{"formula": "one Na adatom on H/Si(100)-(2×1) with H–Si–Si–H dimers", "xc": "transition-state theory on HSE06//r2SCAN+rVV10 with r2SCAN+rVV10's prefactor", "remark": "the same calculation in r2SCAN+rVV10 missed its lab check on barriers; may depend on the cell and k-mesh", "adatom hop rate per path along the second-easiest diffusion direction at 25 °C [s⁻¹]": 3.5e+06, "adatom hop rate per path along the second-easiest diffusion direction at 100 °C [s⁻¹]": 3.8e+07, "adatom hop rate per path along the second-easiest diffusion direction at 250 °C [s⁻¹]": 5.8e+08, "adatom hop rate per path along the second-easiest diffusion direction at 400 °C [s⁻¹]": 2.6e+09}
{"formula": "single Cl adatom on the W(211) surface", "xc": "transition-state theory on r2SCAN+rVV10 with PBEsol's prefactor", "remark": "this method missed its lab check on barriers; the program warned about an electronic state; the slab's magnetism may be an artefact", "adatom hop rate per path along the second-easiest diffusion direction at 25 °C [s⁻¹]": 6.6e-06, "adatom hop rate per path along the second-easiest diffusion direction at 100 °C [s⁻¹]": 0.026, "adatom hop rate per path along the second-easiest diffusion direction at 250 °C [s⁻¹]": 320, "adatom hop rate per path along the second-easiest diffusion direction at 400 °C [s⁻¹]": 59000}
{"formula": "single Co adatom on 1.5% biaxially tensile-strained Cu(110)", "xc": "transition-state theory on PBEsol with r2SCAN+rVV10's prefactor", "remark": "not checked against measurements; the adatom is metastable, as it's lower once it enters or rearranges the surface", "adatom hop rate per path along the second-easiest diffusion direction at 25 °C [s⁻¹]": 3.2e-16, "adatom hop rate per path along the second-easiest diffusion direction at 100 °C [s⁻¹]": 1.4e-10, "adatom hop rate per path along the second-easiest diffusion direction at 250 °C [s⁻¹]": 0.00036, "adatom hop rate per path along the second-easiest diffusion direction at 400 °C [s⁻¹]": 1.3}